HI adsorbed on Ir(111) precovered with 7.8 Cl per nm² (1.03 nm² cell) was studied in r2SCAN+rVV10//rev-vdW-DF2 (remark: the same calculation in rev-vdW-DF2 missed its lab check on clean surfaces; the layer rearranges into a higher form than its reference, and a lower one may exist; an adsorbed state may be short-lived; the search may have missed a lower arrangement of the layer), where its change in adsorption energy from the clean surface (positive if weaker) equals 0.36 eV.
Within r2SCAN molecular dynamics, the Si PKA in Si2N2O (sinoite-type, a > b > c, 3 N + 1 O coordinated site, 200 atoms, T = 0 K, recoil ~3° off a bond line and tilted toward that bonded atom, 3° off the closest bond, 97° to the c axis, passing 0.1 Å from the O atom 1.6 Å ahead, one run with a 32.6 eV recoil) is found to have a potential energy over the perfect crystal's (at 37.39 fs) of 22.46 eV, a potential energy over the perfect crystal's (at 56.9 fs) of 23.50 eV, a potential energy over the perfect crystal's (at 82 fs) of 22.39 eV, a potential energy over the perfect crystal's (at 123.86 fs) of 20.95 eV, a potential energy over the perfect crystal's (at 184.96 fs) of 17.97 eV and a potential energy over the perfect crystal's (at 276.7 fs) of 15.62 eV.
An O atom (bonded to 1 Ga and 2 Zn; to 1 Ga and 3 Zn without the defect; 1.72 Å from the defect) at interstitial H (charge -1; as a hydroxyl; nearest metals Ga at 2.5 Å, Zn at 2.6 Å, Zn at 2.7 Å, Zn at 2.8 Å and Ga at 2.8 Å) in non-crystalline Ga-Zn oxide of metal composition Ga:Zn = 1:2 was studied in DFT (r2SCAN) (remark: such values missed their lab check; a learned potential made the glass; metals trap two of the electrons, and in HSE06 such forms are almost never as stable as charge +1; the sign means little, as η is near 1), where its quadrupole coupling C_Q of ¹⁷O equals -3.88 MHz and its field-gradient asymmetry η equals 0.98.
Within DFT (r2SCAN), N in an interstitial position complexed with a S-for-C substitution in 4H-SiC (global-minimum configuration found for each charge state) (remark: not checked against measurements) is found to have a relaxation volume (charge +1, Fermi level at the valence band top) of 19.7 Å³, a relaxation volume (charge +1, Fermi level at the conduction band bottom) of 20.0 Å³, a slope of the formation energy with tensile biaxial strain in the (001) plane (charge +1, Fermi level at the valence band top) of -705 meV/%, a slope of the formation energy with tensile strain under uniaxial stress along [100] (charge +1, Fermi level at the valence band top, minimum over orientations) of -370 meV/% and a slope of the formation energy with tensile strain under uniaxial stress along [100] (charge +1, Fermi level at the valence band top, maximum over orientations) of -124 meV/%.
Within DFT (r2SCAN), N migration by the interstitial mechanism in CaF2 in Fm-3m (path: the lowest for long-range travel, charge -1) (remark: a rival form or path lies close; the supercell may bias an open shell's anisotropy; not checked against measurements) is found to have a lowest principal value of the saddle's elastic dipole less the ground state's orientation average (positive if it expands the crystal) of 0.7 eV, a middle principal value of the saddle's elastic dipole less the ground state's orientation average (positive if it expands the crystal) of 3.4 eV and a highest principal value of the saddle's elastic dipole less the ground state's orientation average (positive if it expands the crystal) of 4.4 eV.
Within optB88-vdW on rev-vdW-DF2 geometries, an ordered monolayer of the alkyne C8H6 (Si-H* + R-C≡CH → Si-CH=CHR*, R = phenyl) on H-terminated Si(110) (one H per surface Si atom) (4.79 × 10¹⁴ molecules/cm², 2 per cell) (remark: this kind of calculation missed its lab check; such changes were mostly too negative) is found to have a change in work function on coating (the step in the vacuum level, with no band bending) of -0.96 eV.
Within DD-r2SCAN, the C self-interstitial complexed with a substitutional B dopant in diamond (C) (global-minimum configuration found for each charge state) is found to have a relaxation volume (charge 0) of 11.4 Å³, a slope of the formation energy with tensile biaxial strain in the (001) plane (charge 0, minimum over orientations) of -724 meV/%, a slope of the formation energy with tensile biaxial strain in the (001) plane (charge 0, maximum over orientations) of -346 meV/%, a slope of the formation energy with tensile strain under uniaxial stress along [110] (charge 0, minimum over orientations) of -505 meV/% and a slope of the formation energy with tensile strain under uniaxial stress along [110] (charge 0, maximum over orientations) of -150 meV/%.
Within RPBE ΔSCF on r2SCAN+rVV10 geometries, a C atom (bonded to H and 2 C, and to Cu of the surface; one of 5 alike) of intact adsorbed aniline on adsorbate-free Cu(100) (coverage = 0.99/nm2) (remark: its lab check passed, but had no case like this) is found to have a core-level C 1s binding energy (from the Fermi level, calibrated to one measured line) of 284.70 eV.